Calculated properties

Ba2CoO4 (Pnma), (001) surface, ending in Ba over 2 O, from the bulk band edges; HSE; electron affinity 1.70 eV
Ir₃Y₅ (110) (P4/ncc, #130), outermost layer Y₂Ir₂, subsurface 2 Y and, on the other side, outermost layer 2 Y, subsurface Ir; r²SCAN; mean surface energy 1.29 J/m²; mean tensile surface stress averaged over directions 0.6 N/m
Cd2Ge2AsP3 (C2), (11-1) surface, ending in P over CdGe, from the bulk band edges; r²SCAN; ionization potential 5.18 eV
Pt₄SrP₆ (C2/c, #15), neutral strontium vacancy (V_Sr), strontium-rich environment; r²SCAN; formation energy 3.83 eV
LaFe4Al8 (I4/mmm), (101) surface, ending in Al over Fe2Al2 and, on the other side, ending in Al over LaFe2Al2; r²SCAN; mean surface energy 1.66 J/m²; mean tensile surface stress averaged over directions 0.8 N/m
Ag₂SbBS₄ (100) (Pmn2₁, #31), outermost layer a half layer of Ag, subsurface S, SbBS₂, S, 2 Ag and S; r²SCAN; calculated gap at face 1.17 eV
NiCo₇Si₁₆ (100) (Fm3̄m, #225), outermost layer a half layer of Co, subsurface 8 Si; r²SCAN; surface energy 2.53 J/m2
ThRbSe₂F (P2₁/m, #11), rubidium vacancy (V_Rb) diffusion, ion charge: 1, path: the easiest; HSE06 on a learned potential's paths; migration barrier 0.74 eV